- CdHg2ZnTe2S2 (No. 38): HISS electron band mass 0.10 m_e
- Sc2ZnSnO6 (No. 146): DFT-PBEsol electron band mass 0.44 m_e
- Sn4SSe7 (No. 156): BEEF-vdW electron band mass 0.54 m_e
- Cu2ZrCl6 (No. 148): r2SCAN+D3(BJ) (remark: doubtful) electron band mass 1.95 m_e